Relaxed structures from a DFT study of Ta on Ga's site in GaAlAs2 (P-4m2)

They can include metastable forms and reference structures, such as a clean host or a free molecule. Learned potentials proposed many of the starting structures, and made any amorphous part.

A periodic cell (Al12As24Ga11Ta, net moment 2 μB), relaxed in DD-RSH-CAM with forces of up to 0.15 eV/Å left:
48
Lattice="-4.0142 -8.0284 -5.6691 4.0142 -8.0284 5.6691 -8.0284 4.0142 5.6691" pbc="T T T"
Al -1.996 -10.05 -2.82
Al -6.033 -6.008 -2.82
As -2.004 -12.055 -1.425
As -6.014 -8.026 -1.434
As -2.002 -8.022 -1.447
As -6.02 -4.005 -1.42
As -1.996 -3.997 -1.421
Ga -4.001 -8.021 -0.012
Ga -8.012 -4.012 0.013
Ga -4.006 -4.011 0
As -4.005 -10.026 1.41
As -0.005 -10.032 1.404
As -8.028 -6.03 1.427
As -4.011 -6.019 1.421
As -0.004 -6.027 1.416
As -8.028 -1.996 1.421
As -4.011 -2.011 1.43
As 0.007 -14.007 1.469
As 0.002 -2.044 1.46
Al -6.011 -10.033 2.812
Al -2.005 -10.038 2.828
Al -6.018 -6.024 2.83
Al -2.008 -6.023 2.834
Al -10.016 -1.983 2.849
Al -6.021 -2.005 2.831
Al -2.013 -2.021 2.854
As -5.981 -12.045 4.211
As -6.027 -8.035 4.225
As -2.019 -8.034 4.233
As 1.961 -8.034 4.2
As -6.024 -4.015 4.23
As -6.017 0 4.234
As -2.025 -4.027 4.25
Ga -8.028 -8.025 5.659
Ga -4.024 -8.024 5.66
Ga -0.019 -8.038 5.666
Ta 4.004 -8.018 5.667
Ga -8.031 -4.011 5.661
Ga -4.027 -4.028 5.675
Ga -0.004 -4.012 5.664
Ga -8.021 -0.008 5.664
Ga -4.008 -0.003 5.664
As -4.017 -6.031 7.099
As 0.006 -6.027 7.078
As -4.016 -2.011 7.085
Al -6.033 -6.036 8.482
Al -1.993 -6.031 8.487
Al -6.026 -1.997 8.484

A periodic cell (Al12As24Ga11Ta, charge -1, net moment 1 μB), relaxed in DD-RSH-CAM with forces of up to 0.24 eV/Å left:
48
Lattice="-4.0142 -8.0284 -5.6691 4.0142 -8.0284 5.6691 -8.0284 4.0142 5.6691" pbc="T T T"
Al -2.01 -10.058 -2.806
Al -6.01 -6.023 -2.818
Al -1.999 -6.002 -2.809
As -1.989 -12.068 -1.422
As -6.012 -8.029 -1.422
As -2.004 -8.027 -1.442
As -6.011 -4.005 -1.429
As -1.974 -3.999 -1.421
Ga 0.01 -12.087 0.032
Ga -3.998 -8.021 -0.003
Ga -0.014 -8.033 0.002
Ga -8.015 -4.015 -0.005
Ga -3.992 -4.014 -0.005
Ga 0.022 -3.991 0.035
As -4.003 -10.032 1.405
As -0.008 -10.044 1.391
As -8.043 -6.03 1.427
As -4.017 -6.017 1.427
As -0.01 -6.031 1.402
As -8.039 -2.008 1.425
As -4.006 -2.023 1.441
As 0.011 -14.089 1.47
As 0.005 -1.982 1.462
Al 1.988 -10.065 2.808
Al -6.01 -10.032 2.81
Al -1.999 -10.032 2.828
Al -6.032 -6.036 2.833
Al -2.006 -6.041 2.833
Al 1.99 -6.016 2.813
Al -6.027 -2.004 2.831
Al -1.994 -2.014 2.857
As -5.973 -12.05 4.184
As -6.031 -8.043 4.228
As -2.015 -8.04 4.248
As 1.937 -8.045 4.167
As -6.037 -4.02 4.227
As -2.024 -4.036 4.24
As -6.016 -0.005 4.237
Ga -4.027 -8.031 5.666
Ga -0.006 -8.048 5.676
Ga -4.029 -4.035 5.666
Ga 0.005 -4.021 5.659
Ga -4.008 -0.008 5.671
As -4.018 -6.032 7.098
As 0.016 -6.032 7.083
As -4.021 -2.022 7.084
Al -1.988 -6.043 8.486
Ta -4.039 -4.015 11.266

A periodic cell (Al12As24Ga11Ta, charge -4), relaxed in DD-RSH-CAM:
48
Lattice="-4.0142 -8.0284 -5.6691 4.0142 -8.0284 5.6691 -8.0284 4.0142 5.6691" pbc="T T T"
Al -2.137 -9.979 -2.941
Al -2.154 -6.056 -2.931
Al -5.92 -5.907 -2.847
As -2.012 -11.94 -1.469
As -5.98 -7.985 -1.492
As -1.967 -8.02 -1.441
As -2.031 -4.103 -1.438
As -6.048 -3.946 -1.385
Ga -8.179 -3.977 -0.074
Ga -3.969 -12.052 0.013
Ga -3.986 -8.018 -0.007
Ga -4.019 -3.988 0.026
Ga -0.038 -11.983 0.055
Ga -0.045 -4.067 0.084
Ga 0.012 -8.044 0.153
As -0.09 -14.158 1.198
As -0.083 -1.871 1.201
As -3.929 -10.026 1.432
As -8.064 -5.993 1.382
As -8.1 -1.985 1.407
As -3.961 -6.013 1.455
As 0.203 -10.073 1.571
As 0.215 -6.01 1.562
As -4.036 -2.105 1.609
Al -5.986 -10.065 2.807
Al -6.034 -6.016 2.807
Al -1.905 -2.056 2.837
Al -1.896 -9.95 2.866
Al -1.892 -6.13 2.877
Al -6.11 -1.996 2.868
As 1.049 -8.023 3.797
As -6.09 -8.029 4.196
As -1.953 -4.064 4.237
As -6.089 0.043 4.225
As -6.284 -11.977 4.285
As -6.076 -4.021 4.252
As -1.882 -8.052 4.391
Ta 3.11 -8.018 5.064
Ga -4.013 -8.049 5.532
Ga -3.995 -4.016 5.615
Ga -4.005 0.047 5.569
Ga 0.869 -8.006 6.395
As -3.973 -6.054 6.981
As -3.924 -1.959 6.973
As -0.013 -5.897 7.266
Al -2.088 -5.916 8.552
Al -5.543 -5.969 8.856
Al -5.49 -2.056 8.874

A periodic cell (Al12As24Ga11Ta, charge -3, net moment 3 μB), relaxed in DD-RSH-CAM:
48
Lattice="-4.0142 -8.0284 -5.6691 4.0142 -8.0284 5.6691 -8.0284 4.0142 5.6691" pbc="T T T"
Al -2.017 -10.05 -2.818
Al -2.018 -5.96 -2.823
Al -6.013 -5.918 -2.808
As -2.021 -12.087 -1.455
As -6.023 -8.005 -1.474
As -2.015 -8.007 -1.456
As -6.024 -3.934 -1.386
As -2.01 -3.938 -1.438
Ga -0.022 -12.098 -0.014
Ga -8.012 -7.998 -0.034
Ga -4.028 -8.011 -0.01
Ga -0.034 -8.031 0.019
Ga -8.082 -3.969 -0.025
Ga -4.013 -3.971 0.014
Ga -0.02 -3.939 0.014
As -0.073 -10.078 1.366
As -4.014 -10.028 1.405
As -8.052 -5.995 1.411
As -4.009 -6.001 1.422
As -0.074 -5.978 1.363
As -8.06 -1.962 1.411
As 0.002 -14.032 1.481
As -4.031 -2.063 1.524
As 0.004 -1.991 1.491
Al -6.025 -10.072 2.819
Al -6.038 -6.021 2.814
Al -6.064 -1.989 2.841
Al -2.026 -9.933 2.882
Al -2.02 -6.126 2.893
Al -1.997 -2.07 2.875
As 1.747 -8.011 3.919
As -6.035 -8.039 4.206
As -6.061 -4.013 4.238
As -6.04 0.037 4.229
As -6.128 -12.01 4.295
As -2.019 -4.075 4.268
As -1.796 -8.036 4.365
Ga -3.928 -8.036 5.531
Ta 3.677 -8.014 5.618
Ga -4.035 -4.036 5.672
Ga -0.002 -4.04 5.68
Ga 1.117 -8.028 6.379
As -4.021 -6.071 7.046
As -4.01 -1.983 7.041
As -0.017 -5.965 7.171
Al -6.055 -6.029 8.385
Al -6.056 -1.978 8.379
Al -2.041 -5.947 8.519

A periodic cell (Al12As24Ga11Ta, charge -2), relaxed in DD-RSH-CAM:
48
Lattice="-4.0142 -8.0284 -5.6691 4.0142 -8.0284 5.6691 -8.0284 4.0142 5.6691" pbc="T T T"
Al -2.041 -10.054 -2.863
Al -2.031 -5.964 -2.864
Al -6.049 -5.906 -2.797
As -2.043 -12.059 -1.459
As -6.032 -8.008 -1.488
As -2.039 -8.009 -1.485
As -2.057 -3.979 -1.44
As -6.053 -3.934 -1.373
Ga -8.004 -8 -0.031
Ga -4.043 -8.014 -0.021
Ga -0.047 -8.025 -0.017
Ga -8.071 -3.963 0.018
Ga -4.043 -3.974 0.032
Ga -0.035 -3.99 -0.04
As -0.099 -10.058 1.364
As -4.027 -10.027 1.407
As -8.046 -6.003 1.419
As -4.013 -6.011 1.418
As -0.086 -5.992 1.373
As -8.043 -1.952 1.425
As -0.053 -13.933 1.452
As -4.038 -2.034 1.495
As -0.068 -2.049 1.461
Al -6.022 -10.063 2.845
Al -6.027 -6.019 2.818
Al -6.048 -1.995 2.849
Al -2.05 -9.937 2.885
Al -2.036 -6.123 2.899
Al -2.042 -2.098 2.895
As 2.002 -8.034 3.898
As -5.979 -8.03 4.217
As -6.055 -4.016 4.244
As -6.035 0.024 4.239
As -6.122 -12.015 4.334
As -1.742 -8.039 4.344
As -2.036 -4.087 4.291
Ga -3.863 -8.031 5.549
Ga -8.027 -8.014 5.59
Ta 3.692 -7.985 5.699
Ga -4.044 -4.038 5.695
Ga -0.014 -4.038 5.695
Ga 1.185 -8.014 6.401
As -4.016 -6.077 7.061
As -4.006 -1.977 7.056
As -0.035 -5.974 7.161
Al -6.074 -6.1 8.352
Al -6.065 -1.939 8.364
Al -2.038 -5.958 8.544

A periodic cell (Al12As24Ga11Ta, charge -2, net moment 2 μB), relaxed in DD-RSH-CAM with forces of up to 0.14 eV/Å left:
48
Lattice="-4.0142 -8.0284 -5.6691 4.0142 -8.0284 5.6691 -8.0284 4.0142 5.6691" pbc="T T T"
Al -2.033 -10.047 -2.835
Al -2.025 -5.961 -2.839
Al -6.051 -5.918 -2.792
As -2.037 -12.07 -1.462
As -6.032 -8.012 -1.48
As -2.031 -8.004 -1.467
As -2.035 -3.953 -1.446
As -6.039 -3.935 -1.38
Ga -8.009 -8.004 -0.028
Ga -4.043 -8.009 -0.015
Ga -0.038 -8.027 -0.002
Ga -8.066 -3.97 0.006
Ga -4.026 -3.979 0.019
Ga -0.025 -3.985 -0.017
As -0.084 -10.056 1.375
As -4.023 -10.025 1.4
As -8.053 -6.001 1.416
As -4.018 -6.006 1.421
As -0.077 -5.996 1.374
As -8.057 -1.958 1.414
As -0.042 -13.964 1.481
As -4.029 -2.046 1.495
As -0.048 -2.044 1.48
Al -6.028 -10.039 2.812
Al -6.036 -6.017 2.818
Al -6.052 -1.988 2.833
Al -2.046 -9.928 2.886
Al -2.034 -6.133 2.897
Al -2.037 -2.09 2.894
As 1.871 -8.016 3.962
As -6.019 -8.03 4.211
As -6.059 -4.006 4.235
As -6.032 0.027 4.231
As -6.082 -12.022 4.255
As -2.032 -4.085 4.276
As -1.782 -8.039 4.369
Ga -3.909 -8.031 5.54
Ga -8.044 -8.029 5.626
Ta 3.793 -8.001 5.685
Ga -4.044 -4.036 5.684
Ga -0.013 -4.031 5.678
Ga 1.171 -8.023 6.391
As -4.029 -6.072 7.054
As -0.015 -5.975 7.142
As -4.018 -1.982 7.052
Al -6.067 -6.036 8.385
Al -6.065 -1.975 8.386
Al -2.035 -5.988 8.498
